* Pca2_1 ZrO2 (011) slab in vacuum (8 cation layers), polar direction [001], 1×2 periodicity, adsorbed F⁻ (positive face) and F substituting for lattice O (negative face), each at 1 per 76 Å² cell: r²SCAN+rVV10 (remark: not checked against measurements; it may have no barrier to the lower form; only metastable; the k-mesh can miss a band edge) ionisation energy (polarization's positive face) 7.31 eV, ionisation energy (polarization's negative face) 7.12 eV, electron affinity (polarization's positive face) 3.39 eV, electron affinity (polarization's negative face) 3.20 eV, computed band gap (counting any surface states) 3.92 eV
* M-phase (P21/c) HfO2 (100) film with 7 layers of metal ions and vacuum on both sides, clean surface: HSE06 on r²SCAN+rVV10 geometries (remark: this method missed its lab check; the k-mesh can miss a band edge) ionisation energy (from the bulk band edge, face with the higher vacuum level) 8.66 eV, ionisation energy (from the bulk band edge, face with the lower vacuum level) 8.41 eV
* M-phase (P21/c) Hf0.5Zr0.5O2 (-111) film with 5 layers of metal ions and vacuum on both sides, Hf and Zr planes interleaved one by one, 1×2 periodic cell, both faces bare: r²SCAN+rVV10 (remark: the same calculation in HSE06 missed its lab check; the k-mesh can miss a band edge) ionisation energy (from the bulk band edge, mean of both faces) 7.21 eV